Formula; Space group; Case; Functional; Remark; ω_max(Γ) [cm-1]
TiCaH6; R-3, #148; -; DFT (LDA); without LO-TO splitting; 1634
GeCO4; I-4, #82; -; optB86b-vdW; without LO-TO splitting; 968
Ga2Ag2Y; I4/mmm, #139; -; hybrid DFT (HSE06); without LO-TO splitting; 189
Co2FePd; P4/nmm; -; DFT (PBEsol); without LO-TO splitting; 283
GaSc3O; Pmmm, #47; -; MACE-MPA-0 (machine-learned potential); without LO-TO splitting; 466
Sn3Pb3SSe5; P3m1, #156; -; PET-OMat-S (machine-learned potential); without LO-TO splitting; 195
TlHg2LiTe4; I-42m, #121; -; DFT (r2SCAN); without LO-TO splitting; 318
InMg2SrGe; I4mm, #107; -; PET-MAD-S 1.6 (machine-learned potential); without LO-TO splitting; 268
SnGaZr4C2; P-6m2, #187; -; SevenNet-l3i5 (machine-learned potential); without LO-TO splitting; 502
RuIr2Nb; Cmcm, #63; -; MACE-MPA-0 (machine-learned potential); without LO-TO splitting; 209
Hg2PoTe; P4/mmm, #123; +1% uniaxial strain along [110]; HSE12; without LO-TO splitting; 104
MoTiCN; P4/mmm, #123; -; PET-OMAD-S (machine-learned potential); without LO-TO splitting; 619